Relaxed structures from a DFT study of an In vacancy near the interface of Al2O3 on cation-terminated In0.5Ga0.5As(001)

They can include metastable forms and reference structures, such as a clean host or a free molecule. Learned potentials proposed many of the starting structures, and made any amorphous part.

A periodic cell (Al58As48Ga28H2In27O98, charge -3), relaxed in HSE06:
261
Lattice="11.849 0 0 0 11.7451 0 0.4268 0.5867 31.418" pbc="T T T"
Ga 2.245 2.795 0.024
O 7.824 10.525 0.138
In 6.406 5.744 0.187
In 11.504 6.728 0.196
Ga 9.029 3.3 0.253
In 6.12 0.023 0.518
Ga 2.973 9.112 0.58
Ga 9.081 9.325 0.861
As 4.354 4.628 1.522
As 7.656 1.801 1.709
As 10.334 4.844 1.686
As 10.67 10.927 1.727
As 1.331 1.361 1.77
As 1.579 7.542 1.837
As 7.592 7.549 1.788
As 4.306 10.673 1.967
In 0.152 3.241 3.05
In 5.969 3.321 3.091
Ga 3.14 6.095 3.116
Ga 9.106 0.303 3.193
In 5.959 9.053 3.201
In 0.086 9.237 3.206
Ga 2.969 0.493 3.313
Ga 8.938 6.156 3.271
As 1.711 4.688 4.64
As 7.616 10.575 4.633
As 4.473 1.856 4.726
As 10.335 1.896 4.686
As 7.571 4.677 4.719
As 4.351 7.639 4.707
As 10.355 7.675 4.683
As 1.71 10.606 4.768
In 6.038 0.295 6.112
In 11.907 0.36 6.107
Ga 3.053 3.269 6.146
In 0.122 6.185 6.083
In 5.992 6.194 6.129
Ga 8.962 9.124 6.115
Ga 8.962 3.253 6.176
Ga 3.037 9.128 6.185
As 1.679 1.79 7.635
As 10.358 4.739 7.624
As 7.597 7.664 7.63
As 4.433 10.6 7.646
As 10.326 10.608 7.614
As 7.6 1.767 7.659
As 4.411 4.732 7.651
As 1.672 7.644 7.655
Ga 3.048 0.32 9.077
Ga 8.978 0.304 9.095
In 6.008 3.257 9.092
In 11.932 3.254 9.089
Ga 3.048 6.186 9.094
Ga 8.986 6.2 9.065
In 6.007 9.123 9.101
In 11.907 9.13 9.069
As 4.412 1.789 10.58
As 10.352 1.77 10.594
As 1.665 4.742 10.585
As 7.621 4.74 10.57
As 4.427 7.625 10.593
As 10.345 7.642 10.589
As 1.657 10.596 10.561
As 7.612 10.577 10.593
In 6.046 0.348 12.027
Ga 3.034 3.269 12.007
Ga 8.991 3.274 12.017
Ga 3.007 9.09 11.977
Ga 8.963 9.085 12.039
In 11.938 0.3 12.074
In 6.05 6.191 12.077
In 11.939 6.193 12.083
As 4.402 10.553 13.386
As 1.658 1.854 13.514
As 7.628 1.851 13.513
As 4.423 4.699 13.51
As 10.318 10.534 13.523
As 10.366 4.69 13.569
As 7.653 7.627 13.609
As 1.664 7.689 13.572
Ga 3.075 0.308 14.783
Ga 8.992 0.338 14.913
Ga 3.055 6.163 14.946
In 5.997 9.191 14.917
In 5.973 3.234 15.023
In 11.932 3.258 15.115
Ga 9.027 6.109 15.09
In 11.809 9.04 15.077
As 1.597 10.744 16.256
As 4.511 1.513 16.367
As 4.5 7.611 16.396
As 7.475 10.803 16.351
As 10.378 1.629 16.526
As 1.77 4.745 16.51
As 7.649 4.575 16.556
As 10.409 7.474 16.713
Ga 2.895 9.089 17.44
Ga 8.789 9.146 17.531
Ga 3.064 2.944 17.661
In 6.414 6.481 17.802
Ga 8.88 2.846 18.048
In 0.409 0.523 18.071
O 1.537 8.034 18.208
In 6.102 0.438 18.314
In 0.531 6.216 18.346
O 7.378 8.206 18.383
O 1.602 2.17 18.607
O 7.886 1.501 18.978
O 4.339 3.358 18.965
H 9.638 3.744 19.068
O 2.85 10.041 19.118
O 8.802 10.163 19.18
O 3.364 6.033 19.541
O 4.361 0.729 19.622
Al 1.398 9.009 19.651
O 5.757 10.289 19.695
O 0.711 4.65 19.802
Al 4.585 4.859 19.816
O 6.073 5.854 19.784
Al 7.241 9.326 19.761
O 11.575 9.39 19.944
O 11.677 11.818 20.003
Al 1.152 2.978 20.11
Al 10.247 10.669 20.198
Al 4.068 10.822 20.174
Al 4.394 2.261 20.613
O 11.869 7.026 20.568
Al 8.053 1.474 20.805
O 6.299 2.213 20.916
O 11.502 2.507 20.9
Al 3.116 6.832 21.026
O 2.323 8.357 21
O 2.619 2.931 21.094
O 9.634 0.499 21.217
O 7.246 8.216 21.167
Al 0.476 5.539 21.292
O 4.769 4.025 21.387
Al 6.254 6.715 21.359
O 8.601 3.089 21.541
Al 11.117 8.424 21.485
O 9.67 9.597 21.496
Al 11.468 0.862 21.771
O 3.234 10.66 21.805
Al 6.744 3.673 21.935
O 7.378 11.943 21.944
Al 10.324 3.275 22.01
O 2.156 5.67 22.017
O 4.601 6.902 21.967
O 4.32 1.207 22.22
O 10.961 4.912 22.234
O 6.962 5.42 22.34
Al 3.084 4.067 22.446
O 1.275 0.938 22.518
O 9.935 7.417 22.485
Al 8.531 8.575 22.481
Al 2.219 9.301 22.521
Al 6.005 1.074 22.641
O 0.426 9.161 22.672
Al 9.037 11.482 22.874
Al 2.897 12.091 22.915
O 10.926 11.475 23.206
O 11.049 2.317 23.325
O 6.539 2.679 23.377
Al 10.253 6.02 23.479
O 1.62 3.767 23.581
O 2.997 8.097 23.602
O 8.454 9.974 23.647
O 4.183 4.712 23.703
Al 3.874 6.529 23.769
O 7.611 7.667 23.756
Al 1.096 2.091 23.949
O 8.862 1.177 23.989
Al 7.281 5.972 24.044
O 2.026 10.344 24.114
Al 11.946 10.351 24.139
O 8.95 5.128 24.212
O 2.801 1.33 24.417
O 11.751 6.366 24.381
O 6.192 12.182 24.397
Al 7.343 1.759 24.623
O 5.393 6.738 24.647
Al 1.229 5.17 24.657
Al 10.33 1.707 24.966
Al 8.144 8.888 25.049
O 10.739 9.394 25.039
Al 2.495 8.86 25.102
Al 5.09 4.606 25.228
O 6.836 4.744 25.24
O 2.66 6.034 25.153
O 6.287 9.501 25.351
O 12.107 1.801 25.508
O 9.362 7.442 25.53
Al 11.274 7.749 25.59
O 10.199 3.381 25.825
Al 8.534 4.141 25.763
Al 5.479 8.04 25.855
Al 6.045 11.18 25.869
Al 3.682 1.467 25.952
O 4.665 3.009 25.956
O 7.817 2.496 26.09
O 1.082 8.533 26.079
O 12.112 11.067 26.087
O 1.144 4.35 26.211
O 3.781 8.466 26.237
O 9.717 12.23 26.308
Al 10.16 10.452 26.494
O 4.532 11.757 26.527
O 8.511 9.687 26.606
O 4.586 5.385 26.836
Al 11.622 3.474 26.919
Al 2.693 5.092 26.941
O 11.164 6.6 26.973
O 6.641 7.428 27.049
Al 0.716 0.838 27.055
O 2.36 1.556 27.12
Al 9.398 6.633 27.08
O 6.907 11.998 27.226
O 8.663 5.076 27.299
Al 8.382 1.238 27.364
Al 0.751 9.898 27.438
Al 4.883 3.666 27.719
O 1.992 6.457 27.849
Al 2.973 7.92 27.776
O 10.936 9.481 27.86
O 11.462 2.019 27.971
O 3.161 3.85 28.148
Al 7.683 8.835 28.053
Al 5.748 6.321 28.186
Al 12.166 6.197 28.343
O 4.913 2.086 28.427
O 8.984 7.545 28.445
O 2.204 9.346 28.362
O 0.942 11.431 28.421
Al 5.358 12.085 28.435
O 8.671 2.741 28.502
O 11.802 4.473 28.498
O 6.252 4.596 28.486
O 6.109 9.624 28.518
Al 3.073 1.999 28.738
O 4.36 7.403 28.653
Al 7.981 4.326 28.811
O 9.239 12.211 28.923
Al 10.13 1.945 29.158
O 3.663 11.931 29.151
Al 10.17 8.617 29.319
O 8.634 9.662 29.332
Al 2.298 10.88 29.403
O 11.595 7.28 29.553
Al 5.386 8.5 29.646
O 6.514 7.085 29.704
Al 8.09 11.208 29.814
O 6.516 12.049 29.848
O 1.763 2.306 29.889
Al 0.498 3.542 29.947
O 10.7 2.916 30.512
O 8.281 4.791 30.501
H 4.096 3.264 30.791
O 1.317 4.624 31.034
O 2.092 10.416 31.015
O 10.483 8.851 31.081
O 4.793 8.912 31.159

A periodic cell (Al58As48Ga28H2In27O98, charge +3), relaxed in HSE06:
261
Lattice="11.849 0 0 0 11.7451 0 0.4268 0.5867 31.418" pbc="T T T"
In 6.626 5.852 0.007
In 11.571 6.759 0.146
Ga 9.093 3.399 0.179
Ga 2.709 3.461 0.342
O 8.204 10.709 0.275
In 6.238 0.053 0.509
Ga 2.868 9.351 0.72
Ga 9.277 9.346 0.971
As 4.479 4.922 1.383
As 7.614 1.94 1.632
As 10.164 5.034 1.625
As 7.563 7.657 1.733
As 1.487 7.701 1.802
As 4.314 10.836 1.942
As 1.909 2.515 2.541
In 11.409 9.374 2.854
Ga 3.114 6.197 3.024
In 11.408 3.34 3.097
In 5.833 3.374 3.061
In 5.862 9.071 3.172
Ga 8.769 6.242 3.319
Ga 8.595 0.628 3.459
Ga 2.968 0.473 3.567
As 1.901 4.374 4.279
As 1.436 10.533 4.514
As 4.303 7.618 4.645
As 10.319 7.665 4.607
As 7.58 10.487 4.605
As 7.462 4.676 4.671
As 4.598 1.79 4.783
As 10.221 1.808 4.789
Ga 2.874 9.096 6.029
In 11.785 6.143 6.118
In 6.056 0.185 6.236
In 11.917 0.266 6.171
Ga 3.133 3.191 6.172
Ga 8.788 3.247 6.222
In 5.936 6.191 6.159
Ga 8.985 9.063 6.165
As 1.635 7.547 7.521
As 4.299 10.501 7.539
As 1.663 1.772 7.58
As 10.274 4.64 7.604
As 4.387 4.705 7.631
As 7.55 7.653 7.599
As 10.295 10.565 7.612
As 7.558 1.717 7.698
Ga 3.004 0.264 9.058
Ga 8.958 0.258 9.148
In 5.949 3.213 9.138
In 11.901 3.188 9.105
Ga 3.004 6.135 9.088
Ga 8.925 6.172 9.076
In 11.873 9.033 9.054
In 5.917 9.086 9.089
As 4.361 1.714 10.547
As 1.621 4.702 10.541
As 7.589 4.691 10.541
As 1.628 10.52 10.495
As 7.551 10.529 10.545
As 10.338 1.711 10.585
As 4.383 7.563 10.554
As 10.314 7.575 10.555
In 6.016 0.301 12.035
Ga 2.994 3.217 11.988
Ga 8.969 3.227 12.019
Ga 2.976 9.035 11.967
Ga 8.919 9.035 12.013
In 6.017 6.139 12.079
In 11.91 6.138 12.093
In 11.926 11.968 12.071
As 4.375 10.498 13.349
As 1.632 1.801 13.474
As 7.602 1.805 13.482
As 4.393 4.633 13.469
As 10.344 4.632 13.542
As 1.642 7.639 13.54
As 10.29 10.471 13.475
As 7.629 7.581 13.563
Ga 3.064 12.012 14.758
Ga 8.977 0.283 14.886
Ga 3.043 6.11 14.927
In 5.976 9.141 14.892
In 5.949 3.186 15.015
In 11.915 3.204 15.107
Ga 9.011 6.062 15.069
In 11.784 8.988 15.06
As 1.592 10.687 16.201
As 4.503 1.451 16.344
As 7.459 10.751 16.308
As 4.502 7.55 16.359
As 10.364 1.568 16.494
As 7.637 4.529 16.517
As 1.769 4.681 16.481
As 10.394 7.418 16.675
Ga 2.91 9.046 17.396
Ga 8.77 9.09 17.491
Ga 3.075 2.887 17.651
In 6.418 6.432 17.784
In 0.431 0.474 18.011
Ga 8.873 2.803 18.014
O 1.552 7.986 18.147
In 6.111 0.378 18.294
In 0.548 6.165 18.313
O 7.376 8.152 18.368
O 1.622 2.098 18.6
O 7.866 1.477 18.955
O 4.35 3.317 18.955
H 9.638 3.695 19.033
O 2.846 10.023 19.071
O 8.777 10.134 19.12
O 3.375 5.995 19.517
O 4.392 0.699 19.63
Al 1.396 8.977 19.577
Al 7.241 9.277 19.74
O 5.76 10.248 19.673
O 0.734 4.578 19.768
Al 4.596 4.826 19.792
O 6.086 5.816 19.773
O 11.542 9.31 19.812
O 11.704 11.732 19.953
Al 1.18 2.921 20.096
Al 10.23 10.605 20.119
Al 4.072 10.783 20.139
O 11.856 6.933 20.465
Al 4.417 2.249 20.59
Al 8.073 1.467 20.772
O 6.327 2.214 20.933
O 11.53 2.45 20.918
O 2.339 8.325 20.928
Al 3.131 6.798 20.996
O 9.637 0.459 21.144
O 2.635 2.894 21.098
Al 0.504 5.48 21.241
O 7.246 8.192 21.176
Al 6.254 6.693 21.335
Al 11.068 8.316 21.316
O 4.777 4.021 21.384
O 9.664 9.51 21.406
Al 11.509 0.769 21.627
O 8.643 3.065 21.554
O 3.223 10.651 21.799
Al 6.789 3.685 21.922
Al 10.368 3.23 22.029
O 2.162 5.643 22.003
O 4.604 6.887 21.969
O 7.41 11.965 21.975
O 4.349 1.232 22.224
O 11.017 4.872 22.241
Al 3.121 4.055 22.425
O 6.987 5.431 22.353
Al 2.221 9.253 22.443
O 1.27 0.922 22.498
O 9.955 7.37 22.465
Al 8.554 8.545 22.467
O 0.405 9.053 22.478
Al 6.035 1.121 22.625
Al 9.04 11.514 22.836
Al 2.916 12.135 22.834
O 10.928 11.452 23.081
O 11.094 2.37 23.423
O 6.571 2.724 23.389
Al 10.314 5.987 23.454
O 1.687 3.741 23.619
O 2.963 8.075 23.575
O 8.587 9.967 23.643
O 4.193 4.719 23.723
Al 3.904 6.538 23.758
O 7.657 7.689 23.809
Al 11.868 10.184 23.794
Al 1.089 2.077 23.928
O 8.918 1.175 24.017
Al 7.296 5.992 24.045
O 1.84 10.245 24.084
O 8.992 5.171 24.261
O 6.228 0.491 24.411
O 2.804 1.237 24.431
O 11.789 6.352 24.427
Al 7.397 1.798 24.604
Al 1.306 5.16 24.666
O 5.405 6.769 24.671
Al 10.365 1.749 24.992
Al 2.454 8.869 25.052
Al 8.21 8.938 25.056
O 10.97 9.438 25.114
Al 5.1 4.577 25.231
O 2.696 6.064 25.218
O 6.848 4.77 25.268
O 6.393 9.552 25.368
O 12.167 1.817 25.576
O 9.435 7.543 25.578
Al 11.316 7.711 25.617
Al 8.566 4.18 25.758
Al 5.504 8.118 25.805
Al 3.736 1.415 25.924
O 10.231 3.392 25.916
Al 6.131 11.227 25.855
O 4.658 2.991 26.012
O 7.866 2.524 26.097
O 3.801 8.583 26.15
O 1.217 4.322 26.244
O 9.81 0.529 26.341
O 1.216 8.446 26.285
O 12.176 11.09 26.513
O 8.617 9.742 26.645
Al 10.292 10.506 26.552
O 4.639 11.773 26.578
Al 11.697 3.449 26.911
O 4.58 5.319 26.892
Al 2.72 5.017 27.019
O 11.155 6.593 27.028
Al 0.808 0.902 27.082
Al 9.384 6.697 27.101
O 6.62 7.524 27.087
O 2.471 1.464 27.207
O 7.032 12.011 27.241
Al 8.47 1.28 27.337
O 8.666 5.126 27.299
Al 2.848 7.881 27.541
Al 0.777 9.795 27.586
Al 4.94 3.642 27.766
O 1.998 6.375 27.927
Al 7.668 8.948 28.046
O 10.964 9.489 28.015
O 11.595 2.021 28.069
Al 5.685 6.377 28.138
O 3.197 3.748 28.305
Al 12.164 6.161 28.362
O 2.237 9.29 28.441
Al 5.568 12.011 28.427
O 5.089 2.072 28.512
O 8.709 2.784 28.548
O 4.281 7.466 28.473
O 8.926 7.578 28.492
O 6.053 9.809 28.465
O 11.91 4.427 28.561
O 6.255 4.684 28.56
Al 3.267 1.894 28.776
Al 7.983 4.373 28.76
O 1.155 11.472 28.846
O 9.426 12.262 28.973
Al 10.19 2.059 29.169
O 3.877 11.912 29.199
Al 10.129 8.618 29.36
Al 5.177 8.65 29.433
O 8.594 9.675 29.438
Al 2.862 10.563 29.497
O 11.526 7.212 29.589
O 6.304 7.293 29.746
Al 8.348 11.284 29.929
O 6.728 12.017 29.92
O 1.73 1.986 29.995
Al 0.676 3.547 29.99
As 0.826 12.183 30.415
O 8.322 4.891 30.456
O 4.01 9.471 30.473
O 10.816 2.984 30.566
O 1.552 4.616 31.029
H 3.972 2.92 31.055
O 10.631 8.991 31.084
O 2.05 11.064 31.086

A periodic cell (Al58As48Ga28H2In27O98, charge +2, net moment 1 μB), relaxed in HSE06:
261
Lattice="11.849 0 0 0 11.7451 0 0.4268 0.5867 31.418" pbc="T T T"
In 6.551 5.753 0.057
Ga 9.059 3.299 0.174
In 11.527 6.681 0.251
O 8.322 10.696 0.322
Ga 3.059 3.253 0.416
In 6.364 11.746 0.618
Ga 3.032 9.252 0.893
Ga 9.367 9.332 1.07
As 4.483 4.894 1.614
As 1.698 1.6 1.654
As 10.307 4.817 1.671
As 7.676 7.543 1.745
As 7.6 1.944 1.757
As 1.502 7.662 1.858
As 4.544 10.658 2.075
In 0.135 3.207 2.947
In 11.468 9.317 2.949
In 5.864 3.345 3.201
Ga 3.043 6.189 3.189
Ga 2.936 0.388 3.338
Ga 8.93 6.127 3.303
In 6.056 8.917 3.28
Ga 8.69 0.67 3.529
As 1.662 4.651 4.578
As 1.484 10.519 4.551
As 4.396 1.802 4.726
As 10.401 1.913 4.688
As 7.541 4.674 4.724
As 4.339 7.625 4.73
As 10.326 7.65 4.681
As 7.62 10.534 4.679
In 11.913 0.299 6.127
Ga 3.007 3.259 6.146
In 0.102 6.158 6.074
Ga 2.901 9.124 6.089
In 5.981 0.284 6.157
Ga 8.94 3.268 6.197
In 5.97 6.168 6.186
Ga 9.001 9.086 6.185
As 1.64 1.781 7.602
As 7.588 1.75 7.624
As 4.37 4.7 7.63
As 10.338 4.737 7.602
As 1.636 7.628 7.604
As 7.561 7.668 7.624
As 4.324 10.567 7.563
As 10.323 10.596 7.62
Ga 3.01 0.308 9.069
Ga 8.95 0.289 9.106
In 5.986 3.234 9.087
In 11.894 3.235 9.091
Ga 3.017 6.175 9.081
Ga 8.953 6.19 9.074
In 5.929 9.12 9.076
In 11.893 9.099 9.081
As 4.385 1.766 10.537
As 1.632 4.73 10.538
As 7.59 4.722 10.533
As 1.632 10.581 10.529
As 7.561 10.561 10.537
As 10.321 1.755 10.565
As 4.389 7.61 10.555
As 10.321 7.622 10.56
In 6.02 0.334 12.018
Ga 3.008 3.256 11.984
Ga 8.964 3.261 12.011
Ga 2.975 9.071 11.971
Ga 8.922 9.072 12.015
In 11.912 0.283 12.065
In 6.021 6.177 12.06
In 11.917 6.173 12.078
As 4.378 10.537 13.34
As 1.632 1.846 13.465
As 7.599 1.836 13.472
As 4.394 4.684 13.463
As 10.339 4.676 13.529
As 1.641 7.668 13.539
As 10.288 10.515 13.472
As 7.628 7.612 13.557
Ga 3.058 0.299 14.751
Ga 8.969 0.321 14.888
Ga 3.038 6.143 14.936
In 5.964 9.166 14.883
In 5.949 3.226 14.998
In 11.915 3.252 15.091
Ga 9.003 6.096 15.069
In 11.778 9.022 15.05
As 1.585 10.719 16.187
As 4.502 1.494 16.317
As 7.443 10.776 16.293
As 4.494 7.585 16.361
As 10.358 1.621 16.469
As 7.624 4.566 16.509
As 1.755 4.72 16.481
As 10.382 7.459 16.665
Ga 2.888 9.071 17.393
Ga 8.745 9.116 17.495
Ga 3.072 2.92 17.639
In 6.404 6.462 17.793
In 0.414 0.516 17.981
Ga 8.862 2.841 17.998
O 1.525 8.016 18.139
In 6.101 0.4 18.284
In 0.515 6.199 18.322
O 7.369 8.171 18.385
O 1.62 2.13 18.575
O 7.858 1.503 18.916
O 4.354 3.344 18.933
H 9.627 3.739 19.011
O 2.83 10.038 19.062
O 8.758 10.161 19.11
O 3.389 6.026 19.505
O 4.369 0.714 19.579
Al 1.377 8.999 19.578
O 5.749 10.267 19.664
O 0.742 4.614 19.761
Al 4.597 4.846 19.785
O 6.092 5.831 19.777
Al 7.233 9.301 19.762
O 11.525 9.333 19.828
O 11.667 11.757 19.892
Al 1.176 2.95 20.074
Al 10.211 10.626 20.106
Al 4.059 10.8 20.122
O 11.82 6.95 20.445
Al 4.413 2.258 20.561
Al 8.059 1.482 20.736
O 11.495 2.489 20.833
O 6.314 2.218 20.892
O 2.313 8.331 20.921
Al 3.127 6.816 20.99
O 9.621 0.483 21.096
O 2.642 2.923 21.065
Al 0.485 5.508 21.241
O 7.222 8.213 21.196
Al 6.244 6.705 21.347
Al 11.038 8.331 21.318
O 4.783 4.031 21.368
O 9.622 9.534 21.398
O 8.609 3.095 21.498
Al 11.466 0.808 21.572
O 3.202 10.644 21.764
Al 6.759 3.699 21.899
O 7.402 11.947 21.905
Al 10.335 3.274 21.954
O 2.153 5.665 21.981
O 4.593 6.899 21.969
O 4.349 1.202 22.156
O 10.979 4.91 22.221
O 1.255 0.939 22.355
Al 3.111 4.077 22.41
O 6.968 5.443 22.363
Al 2.198 9.254 22.444
O 9.931 7.386 22.455
Al 8.535 8.554 22.494
O 0.381 9.03 22.49
Al 6.033 1.1 22.578
Al 9.038 11.494 22.791
Al 2.886 12.141 22.759
O 10.922 11.437 23.001
O 11.051 2.38 23.307
O 6.551 2.712 23.347
O 1.637 3.756 23.539
Al 10.278 6.015 23.474
O 2.957 8.098 23.582
O 4.198 4.718 23.709
O 8.597 9.971 23.661
Al 1.048 2.077 23.782
Al 3.897 6.553 23.774
O 7.681 7.688 23.848
Al 11.837 10.188 23.783
O 8.924 1.179 23.931
O 1.814 10.298 24.045
Al 7.252 6.002 24.071
O 6.277 0.463 24.326
O 2.762 1.323 24.291
O 8.961 5.187 24.279
O 11.761 6.348 24.423
Al 7.413 1.783 24.537
Al 1.234 5.133 24.62
O 5.402 6.802 24.673
Al 10.352 1.74 24.925
Al 2.445 8.945 25.049
Al 8.238 8.947 25.101
Al 5.081 4.507 25.231
O 2.665 5.993 25.174
O 11.014 9.499 25.178
O 12.127 1.592 25.315
O 6.818 4.74 25.261
O 6.423 9.543 25.395
O 9.497 7.562 25.616
Al 11.408 7.726 25.683
Al 3.667 1.379 25.796
Al 8.555 4.158 25.757
Al 5.489 8.135 25.842
Al 6.057 11.227 25.77
O 10.263 3.404 25.882
O 7.876 2.485 26.035
O 4.578 2.947 26.008
O 3.792 8.637 26.138
O 1.156 4.28 26.189
O 1.262 8.315 26.185
O 9.776 0.5 26.272
O 4.478 11.668 26.256
Al 10.319 10.496 26.634
O 8.637 9.722 26.711
O 12.125 11.119 26.828
Al 0.709 1.023 26.899
Al 2.678 5.117 26.865
O 4.544 5.277 26.856
Al 11.597 3.662 27.043
O 2.418 1.37 27.123
O 11.158 6.489 27.06
Al 9.389 6.666 27.116
O 6.606 7.505 27.117
O 6.941 11.981 27.206
Al 8.447 1.222 27.303
O 8.651 5.089 27.314
Al 2.741 7.955 27.492
Al 4.815 3.552 27.784
O 11.558 2.087 27.948
O 1.981 6.395 27.891
Al 5.625 6.323 28.121
Al 7.689 8.909 28.092
O 3.039 3.846 28.232
O 10.924 9.46 28.159
Al 0.665 10.13 28.182
Al 12.182 6.197 28.431
O 4.244 7.49 28.38
O 4.961 1.929 28.474
O 8.677 2.714 28.474
O 6.182 4.584 28.516
O 8.92 7.533 28.518
O 2.126 9.229 28.568
O 6.075 9.783 28.556
Al 5.724 11.76 28.571
Al 3.298 1.372 28.662
O 12.125 4.438 28.656
Al 7.924 4.289 28.767
O 9.437 12.182 28.879
O 3.984 11.539 29.075
Al 10.19 2.009 29.155
O 1.243 11.391 29.304
Al 1.761 3.772 29.488
Al 10.099 8.541 29.464
Al 5.141 8.567 29.45
O 8.571 9.607 29.532
O 11.491 7.171 29.667
Al 2.835 10.414 29.721
O 6.211 7.168 29.765
O 2.083 1.963 29.881
Al 8.46 11.248 29.986
O 6.83 11.99 29.993
O 8.23 4.815 30.473
O 4.008 9.296 30.587
O 10.508 2.735 30.665
As 1.164 0.687 30.921
O 2.113 4.651 30.906
H 4.575 3.07 30.982
O 10.65 8.943 31.159
O 2.387 11.16 31.358
